Simulation summary

Task: estimate the r2SCAN on r2SCAN+rVV10 geometries result for a Si atom (in C4H11OSi; bonded to O and 2 C, and to O of the surface) of the adsorbed product of the step O-H* + SiMe3(OEt) → O-SiMe2(OEt)* + CH4 on amorphous SiO2 with 4.1 OH per nm² (coverage 0.69 per nm²) (remark: one small patch, and a learned potential made the glass; the surface is metastable, as it has a lower form; the product may have lower forms).
Answer: ground-state Bader charge of Si 3.00 e, Bader charge of Si with the core hole (hole charge included) 2.55 e and adsorbate Bader electron gain in the core-hole state (overstates charge transfer) 0.20

Task: estimate the r2SCAN on r2SCAN+rVV10 geometries result for a surface Si atom (bonded to H and 3 Si; 1.3 Å below the adsorbate-free surface's top heavy atom) beside reacted NF3 (split into FN (on Si) and 2 × F (on Si)) on dimerized Si(100) (2×1) with a monolayer of H, one on each dimer atom (θ = 0.85 nm⁻²) (remark: other products may be lower).
Answer: ground-state Bader charge of Si 0.59 e and Bader charge of Si with the core hole (hole charge included) -0.82 e

Task: estimate the r2SCAN result for the complex formed by boron on the silicon site and a missing carbon atom in 4H-silicon carbide (space group P6_3mc) (4H polytype, -1 charge state, C site with 4 Si neighbors at 1.88–1.90 Å and Si site with 4 C neighbors at 1.88–1.89 Å) (remark: the vacancy's electrons may be shared out unevenly).
Answer: Bader charge of one Si atom 5.5 Å from the defect center 2.75 e

Task: estimate the r2SCAN on r2SCAN+rVV10 geometries result for a surface Si atom (bonded to 3 N, and to S of the adsorbate; 0.3 Å below the adsorbate-free surface's top heavy atom) beside intact adsorbed EtSH on pristine β-Si3N4(0001) (θ = 0.67 nm⁻²) (remark: the surface is metastable, as it has a lower form; at best metastable, as a reacted form is lower).
Answer: ground-state Bader charge of Si 2.96 e and Bader charge of Si with the core hole (hole charge included) 2.63 e

Q: What does r2SCAN on r2SCAN+rVV10 geometries give for a surface Si atom (bonded to 4 Ni and Si, and to Sn of the adsorbate; level with the adsorbate-free surface's top heavy atom) beside intact adsorbed SnCl4 on clean NiSi(010) surface (indexed in Pnma with b as the shortest axis) (θ = 0.89 nm⁻²) (remark: the thin slab distorts; the surface is metastable, as it has a lower form; partly dissociated, with a bond stretched by over 18%; at best metastable, as a reacted form is lower)?
A: The ground-state Bader charge of Si is 0.26 e and the Bader charge of Si with the core hole (hole charge included) is -0.51 e.

Task: estimate the r2SCAN on r2SCAN+rVV10 geometries result for a surface Si atom (bonded to 3 Co and Si, and to I of the adsorbate; level with the adsorbate-free surface's top heavy atom; one of 2 alike) beside reacted SiH2I2 (split into SiH2 (on Co and Si) and 2 × I (on Co and Si)) on (111)-oriented CoSi2 with a bare surface ending in the atomic planes Si, Co, Si (θ = 0.91 nm⁻²) (remark: other products may be lower).
Answer: ground-state Bader charge of Si 0.59 e and Bader charge of Si with the core hole (hole charge included) -0.28 e

Q: What does r2SCAN on r2SCAN+rVV10 geometries give for a surface Si atom (bonded to 3 Ti, and to C and Co of the adsorbate; 0.2 Å above the adsorbate-free surface's top heavy atom) beside reacted CoCp(CO)2 (split into C5H5Co (on Si and Ti), CO (on Ti) and CO (on Si and Ti)) on bare C54-TiSi2(001) (coverage 0.64 per nm²) (remark: the thin slab distorts; the surface is metastable, as it has a lower form; other products may be lower)?
A: The ground-state Bader charge of Si is 0.49 e and the Bader charge of Si with the core hole (hole charge included) is -0.28 e.